DFT results

crystal & theory & remark & result \\
\hline
a-HfO$_{2}$-ZrO$_{2}$-Nb$_{2}$O$_{5}$ (molar ratio 74.1:20.1:5.8) & r2SCAN+rVV10 & a learned potential made the glass & average Hf Born effective charge Z* 5.13 e; average Nb Born effective charge Z* 5.86 e; average O Born effective charge Z* -2.54 e; average Zr Born effective charge Z* 5.19 e \\
a-As$_{50}$Se$_{50}$ & r2SCAN+rVV10 & a learned potential made the glass & average As Born effective charge Z* 1.18 e; average Se Born effective charge Z* -1.18 e \\
amorphous Al$_{2}$O$_{3}$-doped GeO$_{2}$ (8.7 mol% Al$_{2}$O$_{3}$) & r2SCAN+rVV10 & a learned potential made the glass & average Al Born effective charge Z* 2.74 e; average Ge Born effective charge Z* 3.30 e; average O Born effective charge Z* -1.67 e \\
a-SiO$_{2}$-Al$_{2}$O$_{3}$-CaO (molar ratio 75:19:6) & r2SCAN+rVV10 & a learned potential made the glass & average Al Born effective charge Z* 2.64 e; average Ca Born effective charge Z* 2.33 e; average O Born effective charge Z* -1.65 e; average Si Born effective charge Z* 3.14 e \\